amorphous SiOCN with 11 at.% H (Si40O40N18C10H14 model), reaction Si-N + HBr → Si-Br + H-N of one molecule with one Si-N bond, single representative bond, d(Si–N) = 1.74 Å, attacked Si bonded to 3 O + 1 N, leaving N to 1 H + 2 Si at 107° and 139° from the bond by transition-state theory on r2SCAN+rVV10 (remark: not checked against measurements; the glass is a bond-switching model; the attacked bond doesn't fully break; no tunnelling or back reaction) → base-10 logarithm of the ZPE-inclusive rate prefactor in s⁻¹ at 25 °C 12.6, intrinsic rate constant at 400 °C with the molecule in place at the bond (log10 of the value in s⁻¹) -4.6, log10(r/s⁻¹) for the per-bond rate r at 400 °C and an equilibrium gas pressure of 1 bar -8.5, base-10 logarithm of the ZPE-inclusive rate prefactor in s⁻¹ at 400 °C 12.2, intrinsic rate constant at 900 °C with the molecule in place at the bond (log10 of the value in s⁻¹) 2.5, log10(r/s⁻¹) for the per-bond rate r at 900 °C and an equilibrium gas pressure of 1 bar -2.7
methylated silica glass (SiCOH) with equal numbers of methyl groups and Si atoms (simulation cell Si22C22O33H66), reaction Si-O + H2S → Si-SH + H-O of one molecule with one Si-O bond, one site picked for a low-lying TS, d(Si–O) = 1.64 Å, ∠Si–O–Si = 127°, attacked Si bound to 3 O + 1 C, leaving O to 2 Si by transition-state theory on r2SCAN+rVV10 (remark: not checked against measurements; the glass is a bond-switching model; rough, as the saddle's unstable mode wasn't resolved; no tunnelling or back reaction) → base-10 logarithm of the ZPE-inclusive rate prefactor in s⁻¹ at 25 °C 10.1, intrinsic rate constant at 400 °C with the molecule in place at the bond (log10 of the value in s⁻¹) -2.8, log10(r/s⁻¹) for the per-bond rate r at 400 °C and an equilibrium gas pressure of 1 bar -6.1, base-10 logarithm of the ZPE-inclusive rate prefactor in s⁻¹ at 400 °C 10.4, intrinsic rate constant at 900 °C with the molecule in place at the bond (log10 of the value in s⁻¹) 2.9, log10(r/s⁻¹) for the per-bond rate r at 900 °C and an equilibrium gas pressure of 1 bar -1.3
fluorinated silica glass (SiOF) at 7 at.% F (simulated as Si36F8O68), reaction Si-F + H2S → Si-SH + HF of one molecule with one Si-F bond, at one 1.58 Å bond picked for a low transition state and for a low product, with the attacked Si bonded to 1 F and 3 O, and the leaving F to 1 Si by transition-state theory on r2SCAN+rVV10 (remark: not checked against measurements; the glass is a bond-switching model; no tunnelling or back reaction) → base-10 logarithm of the ZPE-inclusive rate prefactor in s⁻¹ at 25 °C 12.0, intrinsic rate constant at 400 °C with the molecule in place at the bond (log10 of the value in s⁻¹) -2.5, log10(r/s⁻¹) for the per-bond rate r at 400 °C and an equilibrium gas pressure of 1 bar -5.8, base-10 logarithm of the ZPE-inclusive rate prefactor in s⁻¹ at 400 °C 11.3, intrinsic rate constant at 900 °C with the molecule in place at the bond (log10 of the value in s⁻¹) 3.2, log10(r/s⁻¹) for the per-bond rate r at 900 °C and an equilibrium gas pressure of 1 bar -0.8
amorphous As2Se3, reaction As-As + H2 → As-H + H-As of one molecule with one As-As bond, at one 2.54 Å bond picked as typical, with the attacked As bonded to 2 Se and 1 As, and the leaving As to 2 Se and 1 As at angles of 86° and 96° to the bond by transition-state theory on r2SCAN+rVV10 (remark: not checked against measurements; a learned potential made the glass; no tunnelling or back reaction) → base-10 logarithm of the ZPE-inclusive rate prefactor in s⁻¹ at 25 °C 12.9, intrinsic rate constant at 400 °C with the molecule in place at the bond (log10 of the value in s⁻¹) 0.1, log10(r/s⁻¹) for the per-bond rate r at 400 °C and an equilibrium gas pressure of 1 bar -6.5, base-10 logarithm of the ZPE-inclusive rate prefactor in s⁻¹ at 400 °C 12.2, intrinsic rate constant at 900 °C with the molecule in place at the bond (log10 of the value in s⁻¹) 4.9, log10(r/s⁻¹) for the per-bond rate r at 900 °C and an equilibrium gas pressure of 1 bar -0.8
amorphous Si:H at 10 at.% H concentration (cell composition H12Si108), reaction Si-H + HCl → Si-Cl + H2 of one molecule with one Si-H bond, one typical site, bond length 1.5 Å, first shell of attacked Si: H 1.50 Å, Si 2.38 Å, Si 2.39 Å, Si 2.41 Å, first shell of leaving H: 1 Si by transition-state theory on r2SCAN+rVV10 (remark: not checked against measurements; a learned potential made the glass; no tunnelling or back reaction) → base-10 logarithm of the ZPE-inclusive rate prefactor in s⁻¹ at 25 °C 13.5, intrinsic rate constant at 400 °C with the molecule in place at the bond (log10 of the value in s⁻¹) 10.2, base-10 logarithm of the ZPE-inclusive rate prefactor in s⁻¹ at 400 °C 13.4, intrinsic rate constant at 900 °C with the molecule in place at the bond (log10 of the value in s⁻¹) 11.6, base-10 logarithm of the ZPE-inclusive rate prefactor in s⁻¹ at 900 °C 13.4
SiOₓ (amorphous, x = 1.5, cell formula Si44O66), reaction Si-O + HCl → Si-Cl + H-O of one molecule with one Si-O bond, scissile bond of 1.63 Å chosen to give a low-energy product, attacked Si center 4-fold coordinated by O, departing O 2-fold by Si with a bond angle of 153° by transition-state theory on r2SCAN+rVV10 (remark: not checked against measurements; the glass is a bond-switching model; no tunnelling or back reaction) → base-10 logarithm of the ZPE-inclusive rate prefactor in s⁻¹ at 900 °C 12.4
silicon-rich a-SiN:H ([H] = 13 at.%, cell composition Si52N56H16), reaction Si-Si + NH3 → Si-NH2 + H-Si of one molecule with one Si-Si bond, single representative site, bond length 2.36 Å, nearest neighbors 1 H, 2 N and 1 Si for the attacked Si and 3 N and 1 Si for the leaving Si, whose other bonds lie at 104°, 107° and 116° to the breaking bond by transition-state theory on r2SCAN+rVV10 (remark: not checked against measurements; the glass is a bond-switching model; no tunnelling or back reaction) → base-10 logarithm of the ZPE-inclusive rate prefactor in s⁻¹ at 900 °C 13.6
InGaZnO4 glass, reaction Ga-O + CH3OH → Ga-OCH3 + H-O of one molecule with one Ga-O bond, typical Ga–O bond 1.86 Å, attacked Ga with 5 O, leaving O bonded to 2 Ga, 1 In and 1 Zn, angles to the bond 91°, 100° and 158° by transition-state theory on r2SCAN+rVV10 (remark: not checked against measurements; a learned potential made the glass; other bonds change too; the attacked bond doesn't fully break; no tunnelling or back reaction) → base-10 logarithm of the ZPE-inclusive rate prefactor in s⁻¹ at 25 °C 14.1, base-10 logarithm of the ZPE-inclusive rate prefactor in s⁻¹ at 400 °C 13.6, base-10 logarithm of the ZPE-inclusive rate prefactor in s⁻¹ at 900 °C 13.4
Hf2Si2O5N2 glass, reaction Si-N + H2 → Si-H + H-N of one molecule with one Si-N bond, at one 1.74 Å bond picked as typical, with the attacked Si bonded to 1 O and 3 N, and the leaving N to 2 Si and 1 Hf at angles of 91° and 138° to the bond by transition-state theory on r2SCAN+rVV10 (remark: not checked against measurements; a learned potential made the glass; other bonds change too; the attacked bond doesn't fully break; no tunnelling or back reaction) → base-10 logarithm of the ZPE-inclusive rate prefactor in s⁻¹ at 25 °C 12.2, base-10 logarithm of the ZPE-inclusive rate prefactor in s⁻¹ at 400 °C 12.1, base-10 logarithm of the ZPE-inclusive rate prefactor in s⁻¹ at 900 °C 12.0
a-SiO2 (normal density, bond-switching model), reaction Si-O + H2 → Si-H + H-O of one molecule with one Si-O bond, one representative site, d(Si–O) = 1.61 Å, ∠Si–O–Si = 146°, attacked Si bound to 4 O, leaving O to 2 Si by transition-state theory on r2SCAN+rVV10 (remark: not checked against measurements; the glass is a bond-switching model; no tunnelling or back reaction) → base-10 logarithm of the ZPE-inclusive rate prefactor in s⁻¹ at 25 °C 12.0, intrinsic rate constant at 400 °C with the molecule in place at the bond (log10 of the value in s⁻¹) -6.4, log10(r/s⁻¹) for the per-bond rate r at 400 °C and an equilibrium gas pressure of 1 bar -12.8, base-10 logarithm of the ZPE-inclusive rate prefactor in s⁻¹ at 400 °C 11.8, intrinsic rate constant at 900 °C with the molecule in place at the bond (log10 of the value in s⁻¹) 1.2, log10(r/s⁻¹) for the per-bond rate r at 900 °C and an equilibrium gas pressure of 1 bar -4.5
amorphous silicon oxycarbide with 9% C and no H (modelled as Si42C10O64), reaction Si-O + HBr → Si-Br + H-O of one molecule with one Si-O bond, at one 1.67 Å bond picked as typical, with the attacked Si bonded to 3 O and 1 C, and the leaving O to 2 Si at an angle of 131° to the bond by transition-state theory on r2SCAN+rVV10 (remark: not checked against measurements; the glass is a bond-switching model; no tunnelling or back reaction) → base-10 logarithm of the ZPE-inclusive rate prefactor in s⁻¹ at 25 °C 10.5, intrinsic rate constant at 400 °C with the molecule in place at the bond (log10 of the value in s⁻¹) -7.8, log10(r/s⁻¹) for the per-bond rate r at 400 °C and an equilibrium gas pressure of 1 bar -11.3, base-10 logarithm of the ZPE-inclusive rate prefactor in s⁻¹ at 400 °C 11.1, intrinsic rate constant at 900 °C with the molecule in place at the bond (log10 of the value in s⁻¹) 0.5, log10(r/s⁻¹) for the per-bond rate r at 900 °C and an equilibrium gas pressure of 1 bar -4.5
GeS2 glass, reaction S-S + HBr → S-Br + H-S of one molecule with one S-S bond, at one 2.06 Å bond picked for a low transition state, with the attacked S bonded to 1 S and 1 Ge, and the leaving S to 2 S at an angle of 107° to the bond by transition-state theory on r2SCAN+rVV10 (remark: not checked against measurements; a learned potential made the glass; the highest of 3 saddles; a higher saddle may lie on the way; no tunnelling or back reaction) → base-10 logarithm of the ZPE-inclusive rate prefactor in s⁻¹ at 25 °C 12.3, intrinsic rate constant at 400 °C with the molecule in place at the bond (log10 of the value in s⁻¹) 3.5, log10(r/s⁻¹) for the per-bond rate r at 400 °C and an equilibrium gas pressure of 1 bar -1.3, base-10 logarithm of the ZPE-inclusive rate prefactor in s⁻¹ at 400 °C 12.4, intrinsic rate constant at 900 °C with the molecule in place at the bond (log10 of the value in s⁻¹) 7.3, log10(r/s⁻¹) for the per-bond rate r at 900 °C and an equilibrium gas pressure of 1 bar 1.7